Simulation summary

At the r²SCAN with a full core hole level, an O atom (neighbours Ga at 1.88 Å (which has 4 O), Zn at 2.02 Å (3 O), Zn at 2.06 Å (5 O), In at 2.34 Å (3 O); 2.62 Å from the defect) at an O vacancy (charge 0; the missing O was bonded to 1 In, 1 Ga and 1 Zn; nearest metals In at 1.6 Å, Ga at 1.6 Å, Zn at 2.7 Å, Zn at 3.1 Å and Ga at 3.4 Å) in a-InGaZnO4 (spectrum broadened by 1 eV, photon energies calibrated using the experimental ZnO peak) (remark: not checked against measurements; a learned potential made the glass) shows a σ_peak (O K-edge absorption, 1st of 2 peaks) of 1.28 Mb and a peak absorption cross section at the oxygen K edge (2nd peak out of 2) of 0.60 Mb.